First-principles data

compound; space group; system; method; remark; result
4H-SiC; -; nitrogen dopant on a carbon site complexed with a nitrogen interstitial defect, in its lowest form at each charge; DD-r²SCAN; "the pair may not be bound; not checked against measurements"; "lowest eigenvalue of the elastic dipole tensor in charge state +2, with the Fermi level at the VBM (positive for lattice expansion) 2.3 eV; elastic dipole tensor, middle principal component, q = +2, EF at VBM, positive if the defect expands the lattice 6.9 eV; P1 in the +2 charge state for EF = Ev (elastic dipole principal values ordered P1 ≥ P2 ≥ P3, positive for dilatation of the crystal) 23.8 eV"
zinc blende GaAs; F-43m; gold interstitial defect, charge +1, atom: Au with 3 Ga at 2.54 to 2.56 Å and 3 As at 2.55 Å, part of the defect; PBEsol ΔSCF on r²SCAN geometries; "such values missed their lab check, which had only other elements; one k-point can split like atoms by about 0.3 eV; the frozen core may make Au's shifts too large"; ΔEB(Au 4f) relative to Au_Ga (q = -2) 2.16 eV
otherwise adsorbate-free InN(10-10) surface; -; reaction CH3* + H* → CH4(g) (recombinative desorption) at two top atoms that face each other across a trough (In-CH3 and N-H), 1.61 nm² cell; r²SCAN+rVV10; this method missed its lab check on barriers; "forward reaction barrier, Ea,fwd 1.64 eV; reverse activation energy from the adsorbed products 0.68 eV"
β-Si3N4(0001) functionalized with NH2 at 6.0/nm² and NH at 6.0/nm²; -; those unreacted N-H bonds that were held in place (22 per cell) around the step N-H* + SiMe3Cl → N-SiMe2Cl* + CH4, 1.5 nm² cell; finite-field PBEsol; "not checked against measurements; the product may have lower forms; each bond is taken as a local mode"; total IR intensity of their stretching modes after the reaction step (electric field normal to the surface) 198 km/mol
hydroxylated β-Ga2O3(010) (5.8 terminal OH/nm², 5.8 bridging OH/nm²); -; "Ti atom (in C6H18N3Ti; bonded to 3 N, and to 3 O of the surface) of the adsorbed product of the step O-H* + Ti(NMe2)4 → O-Ti(NMe2)3* + HNMe2, coverage 0.73 per nm²"; r²SCAN on r²SCAN+rVV10 geometries; the product may have lower forms; "ground-state Bader charge of Ti 2.16 e; Bader charge on core-ionised Ti, counting the hole's positive charge 1.91 e; screening electrons gained by the adsorbate with the core hole (Bader count, which overstates charge transfer) 0.38"
single Si vacancy in the near-interface region of Si2N2O on (001)-oriented Si; -; 0.9 Å into the Si from interface 1, at a site bonded to 2 N + 2 Si; HSE06 hybrid DFT; "one site in one model; one charge is only metastable; a nearby site is lower; a lower state of another sort isn't counted; includes a wider rearrangement of the stack; the carrier is trapped on other atoms nearby; its rebonding leaves an atom further out short of a bond; this method missed its lab check"; "thermodynamic charge-state transition energy (-1/-2) from the top of the silicon valence band 1.21 eV; CTL (-1/-2) depth below the Si CBM -0.09 eV; ε(-1/-2) − E_VBM, a-Si2N2O 2.71 eV; conduction band minimum of amorphous Si2N2O minus the (-1/-2) charge transition level 2.29 eV"
a shorted capacitor of polar (Pca21) Hf0.5Zr0.5O2 (111) between Rh(111) electrodes; -; 6 cation planes thick, ordered alloy, fcc Rh strained to fit the film, abrupt single-domain model, polarization counted from cubic fluorite, with 1/2 O added and 1/2 H added for each outermost cation at its top interface, polarized toward the top interface; r²SCAN+rVV10; not checked against measurements; n-type Schottky barrier shift at the top interface with respect to the stoichiometric case 0.39 eV
zircon-type HfSiO4; -; zinc dopant on a hafnium site, charge -1, spin 1/2, about Cs symmetry, nucleus: Si with 4 O at 1.57 to 1.67 Å, 1.67 Å from the atom with the most spin; PBEsol on HSE06 geometries; "this charge is never the stable one; the isotropic part lacks core polarization"; "isotropic hyperfine constant a(²⁹Si) 22.8 MHz; silicon-29 dipolar hyperfine coupling constant (A∥ − A_iso)/2 -0.46 MHz"
a-HfO2 (6.7 OH/nm²); -; F atom (bonded to Ti, and to Hf of the surface) of intact adsorbed TiF4, coverage 0.84 per nm²; r²SCAN+rVV10; "one small patch, and a learned potential made the glass; partly dissociated, with a bond stretched by over 18%; a bond of the surface opens"; "F–Ti bond length 2.08 Å; adsorbate–surface F–Hf bond length 2.08 Å; z − z(top heavy atom of the adsorbate-free surface) -0.2 Å"
α-Al2O3(0001), initially bare, with O replaced by 2 Cl at 2.9 per nm²; -; recoil ejection of AlCl from the surface, kick along the outward normal to the group fragment of 1 Al and 1 Cl as a whole with ligands that it shared with its neighbours, which has 3 Al-O and 1 Cl-Al bonds to the surface and whose Al lies 2.31 Å below the highest atom, 1.37 nm² cell at 0 K, one trajectory after a recoil of 22.56 eV; r²SCAN molecular dynamics; -; "magnetic moment within the fragment of 1 Al and 1 Cl's atomic spheres (at 6.5 fs) 0.00 μB; magnetic moment within the fragment of 1 Al and 1 Cl's atomic spheres (at 13.23 fs) 0.00 μB; magnetic moment within the fragment of 1 Al and 1 Cl's atomic spheres (at 20.39 fs) 0.00 μB; magnetic moment within the fragment of 1 Al and 1 Cl's atomic spheres (at 29.53 fs) 0.36 μB; magnetic moment within the fragment of 1 Al and 1 Cl's atomic spheres (at 39.61 fs) 0.56 μB; magnetic moment within the fragment of 1 Al and 1 Cl's atomic spheres (at 50.59 fs) 0.51 μB"
bixbyite In2O3; -; ruthenium dopant on an indium site, on the In site with 6 O neighbours at a mean 2.18 Å, net spin 3 μB at charge +2 and 2 μB at charge +1; r2SCAN meta-GGA; such energies were too low in their lab check; "vertical emission energy for radiative capture of an electron by the defect in charge state +2 0.10 eV; E_abs for electron photoemission to the conduction band from q = +1 (vertical) 1.31 eV"
diamond-cubic Ge; Fd-3m; Ag on Ge's site, at the measured lattice, charge -2, spin 1/2, about Cs symmetry, nucleus: Ge with 3 Ge at 2.43 to 2.45 Å and 1 Ag at 2.48 Å, with the most spin; HSE06 hybrid DFT; "probably depends on the cell's size; sensitive to the k-mesh; the isotropic part lacks core polarization"; "smallest-magnitude principal value of the ⁷³Ge hyperfine tensor -76.4 MHz; ⁷³Ge hyperfine principal value A2 (ordered by magnitude) -76.9 MHz; largest-magnitude principal value of the ⁷³Ge hyperfine tensor -114 MHz"
reaction SiH4* + Cl* → SiH3* + HCl* on Si-terminated PtSi(011) (axes b < a < c) precovered with 6.3 Cl per nm²; -; 1.58 nm² cell; optB88-vdW//rev-vdW-DF2; "the same calculation in rev-vdW-DF2 missed its lab check on clean surfaces' barriers; the surface itself rearranges; only an estimate, as no saddle converged"; activation barrier for the back reaction starting from separately adsorbed products 0.86 eV
Ti-Al compound TiAl3; I4/mmm; iodine hopping between interstitial positions, at rest I takes a site of Al and pushes that atom out, at the highest saddle for diffusion in three dimensions, I next to 5 Al and 4 Ti, host Al displaced off the lattice sites; r2SCAN meta-GGA; -; "Bader charge on I -1.70 e; Bader atomic volume of iodine 27.0 Å3"
zinc blende GaP; -; oxygen dopant on a phosphorus site complexed with a hydrogen interstitial defect, charge +2, Cs symmetry, local vibrational mode: the highest of 4, mainly a stretch of O-H; HSE06 at r²SCAN's lattice; -; vibrational wavenumber in the harmonic approximation using a cell with 64 sites and a single k point 3669 cm-1
Al at the Cu(111)/W(110) coincidence interface; -; substituting on the most compressed Cu site, one solute atom per 1.11 nm², matched at 10:8 surface cells, rotated by 5.3°, W strained by -0.3% and -2.3%; r2SCAN meta-GGA; "not checked against measurements; an idealized interface, with no sites tried inside the W"; solute segregation energy, referenced to a substitutional site in bulk Cu (negative values favour segregation) 0.00 eV
bilayer of GaSe-type GaInS2 (S-Ga-In-S from the bottom) on SnSe2 in AbC BccB stacking; -; sites lettered from the bottom, anions in capitals, strained to a common lattice; HSE06-D3(BJ) on r²SCAN+rVV10 geometries; not checked against measurements; Δφ (electrostatic potential in vacuum, above minus below) -351.1 mV
MoSSe/MoSSe bilayer (AbA BcB, bottom layer S-Mo-Se, top layer Se-Mo-S, both read upward); -; at +4% biaxial strain, sites lettered from the bottom, anions in capitals; rev-vdW-DF2; not checked against measurements; "vacuum-aligned VBM (upper-side vacuum) -5.854 eV; conduction band edge Ec relative to the vacuum level on the upper side -5.207 eV"
amorphous LaAlO3; -; reaction Al-O + H2 → Al-H + H-O of one molecule with one Al-O bond, at one 1.76 Å bond picked as typical, with the attacked Al bonded to 4 O, and the leaving O to 2 Al and 1 La at angles of 113° and 125° to the bond; PBE0-D3(BJ) on r²SCAN+rVV10 geometries; "the same calculation in r2SCAN+rVV10 missed its lab check on reaction energies; a learned potential made the glass; other bonds change too; the search is unsure in glasses with a metal; the attacked bond doesn't fully break"; net reaction energy E_rxn (reference: molecule in vacuum and empty glass matrix, negative values favorable) 1.41 eV
In-Ga-Zn oxide (amorphous, 1:2:1 metal atomic ratio); -; "Zn atom (bonded to 5 O; to 6 O without the defect; 2.73 Å from the defect) at interstitial H (charge +1; as a hydroxyl; nearest metals Ga at 2.4 Å, Ga at 2.4 Å, Zn at 2.6 Å, Zn at 2.7 Å and In at 2.8 Å)"; HSE06 on r²SCAN geometries; "such values missed their lab check; a learned potential made the glass"; nuclear quadrupole coupling constant C_Q of ⁶⁷Zn -20.2 MHz
anatase TiO2; -; cobalt dopant on a titanium site, net spin 4 μB at charge -1 and 3 μB at charge -2; DD-r²SCAN; "the host also self-traps holes; such values missed their lab check"; "Eem^vert (h⁺ capture, initial q = -2) 1.65 eV; vertical photoionization energy for hole emission from charge state -1 3.36 eV"
NiSi2 (nickel silicide); Fm-3m; Ir impurity, rich limits set by the pure elements or spontaneous vacancies, ignoring other compounds; optB86b-vdW on r²SCAN geometries; not checked against measurements; "equilibrium activation energy for diffusion by the interstitial mechanism, relative to its most stable site (Ni-rich limit) 4.32 eV; equilibrium activation energy for diffusion by the interstitial mechanism, relative to its most stable site (Si-rich limit) 4.87 eV"
reaction Ir(EtCp)(chd)* → Ir(EtCp)* + chd* on Ir(111) precovered with 7.4 O per nm²; -; 1.61 nm² cell, chd: 1,3-cyclohexadiene; harmonic transition-state theory on RPBE//rev-vdW-DF2; "includes a transfer of charge that depends on the cell, and is probably overstated; an adsorbed state may be short-lived; DFT didn't follow the whole path; may be too fast, as any rise to the separated fragments isn't counted; the reactant is unbound in this method, so this means little"; "log10(kf/s⁻¹) at 200 °C -9.2; log10(kf/s⁻¹) at 300 °C -5.4; log10(kf/s⁻¹) at 400 °C -2.8"
amorphous In-Ga oxide (In:Ga = 2:1); -; O atom (neighbours In at 2.08 Å (which has 5 O), In at 2.15 Å (5 O), In at 2.24 Å (6 O)), defect-free, quenched sample 4; LAK ΔSCF on r²SCAN geometries; "not checked against measurements; a learned potential made the glass"; O 1s BE shift vs. mean O BE of the defect-free film -0.53 eV